Simulation summary

stibnite Sb2S3 (Pnma), V substituting for Sb (3-fold site), 1 in 16 by DFT (r2SCAN) => cell spin magnetic moment 2 μB, largest atomic spin magnetic moment 1.865 μB
Sc2ZnGa (P4/mmm), Sn substituting for Ga, 1 in 8 by hybrid DFT (HSE06) => energy of substitution 0.17 eV